DFT results

crystal	symmetry	system	functional	remark	result
InAl7N8	Cm	Li on Al's site, an ordered alloy, on the 2a site with 4 N neighbours at a mean 1.91 Å	DD-RSH-CAM	-	distance from the Li atom to its nearest neighbour, N (charge 0) 1.91 Å; displacement of the Li atom from the lattice site (charge 0) 0.20 Å; distance from the Li atom to its nearest neighbour, N (charge -1) 2.00 Å; displacement of the Li atom from the lattice site (charge -1) 0.23 Å; distance from the Li atom to its nearest neighbour, N (charge -2) 2.04 Å; displacement of the Li atom from the lattice site (charge -2) 0.01 Å
yttrium aluminum nitride (YAl₃N₄)	Cm, #8	lithium replacing yttrium, an ordered alloy	hybrid DFT (HSE06)	-	distance from the Li atom to its nearest neighbour, N (charge -2) 1.99 Å; displacement of the Li atom from the lattice site (charge -2) 0.04 Å
Al₇BN₈	Cm, #8	lithium replacing aluminum, an ordered alloy, on the 4b site with 4 N neighbours at a mean 1.90 Å	DFT (r2SCAN)	this charge state isn't settled	distance from the Li atom to its nearest neighbour, N (charge -2) 1.94 Å; displacement of the Li atom from the lattice site (charge -2) 0.09 Å